| formula | system | functional | remark | coverage-induced shift of the transition-state energy from its clean-surface value, both relative to the gas phase [eV] |
|---|---|---|---|---|
| the reaction MoOF4* + Al* → MoOF3* + AlF* on Mo(110) precovered with 14.3 Al per nm² | 1.12 nm² cell | RPBE//rev-vdW-DF2 | the saddle has no imaginary mode on a rigid slab | 0.84 |
| reaction IrCp(CO)2* → IrCp(CO)* + CO* on Ir(111) precovered with 7.4 O per nm² | in-plane cell area 1.61 nm² | r²SCAN+rVV10//rev-vdW-DF2 | the same calculation in rev-vdW-DF2 missed its lab check on clean surfaces' barriers; it binds differently on the clean surface | 0.93 |